Calculated properties

* fluorinated monoclinic ZrO2(-111), with 18.0 F per nm², reaction Zr* + 4 F* + Hhfac(g) → Zr vacancy + ZrF3(hfac)(g) + HF(g) at a top Zr atom (originally bonded to 6 F; already out on the surface, 6.4 Å from its lattice site), in a rebuilt form of the surface, 1.33 nm² cell: ωB97M-V//r²SCAN+rVV10 (remark: r2SCAN+rVV10 missed its lab check on which materials etch; the surface has many rebuilt forms, and lower ones may exist; the surface is metastable, as it has a lower form) overall reaction energy per atom removed 2.41 eV
* bulk SnF4 [I4/mmm], etch reaction SnF4(s) + 3 CH3OH(g) → SnF(OCH3)3(g) + 3 HF(g): RPBE//r²SCAN+rVV10 (remark: only r2SCAN+rVV10 has a lab check's verdict) overall reaction energy per atom removed 1.28 eV